Calculated properties

NaGa4 [I4/mmm, tetragonal] by DFT (r2SCAN) → net magnetic moment μ 0.00 μB per atom
LiLa2Os [Fm-3m], (100) surface by r2SCAN+rVV10 → surface formation energy 0.68 J/m²
SrHg2F6 [Immm, orthorhombic] by DFT (r2SCAN) → atomic volume 14.9 Å³ per atom
ThNiSbN [P4/nmm, tetragonal], neutral vacant nitrogen site (Va_{N}), N-rich by DFT (r2SCAN) → defect formation energy 2.55 eV
AcPt3Al2 [P6/mmm, hexagonal], (11-21) facet by DFT (r2SCAN) → adsorption energy of intact CH4 (r²SCAN) -0.24 eV, r²SCAN co-adsorption energy of adjacent CH4 fragments 0.68 eV
TlPb2O2Cl3 [C2/m, monoclinic], (001) facet, a different cut by optB86b-vdW (remark: may be polar) → surface formation energy 0.52 J/m²
ErCu2Si2 [I4/mmm, tetragonal] by DFT (r2SCAN) → ΔEf -0.62 eV atom⁻¹
Zr2Ir2In [P4/mbm, tetragonal], (201) facet by RPBE → adsorption energy of atomic carbon at the GGA-RPBE level 1.90 eV
Ac2MgThO6 [P4/mmm, tetragonal] by DFT (r2SCAN) → ΔEf -3.53 eV atom⁻¹
W7Mo2Ge [P4/nmm, tetragonal] by DFT (r2SCAN) → ΔEf -0.01 eV atom⁻¹
Cs2AgSbF6 [R3m, rhombohedral] by hybrid DFT (HSE06) → calculated bandgap energy 3.76 eV
KPbBiF6 [P-6, hexagonal] by DFT (r2SCAN) → ΔEf -2.71 eV atom⁻¹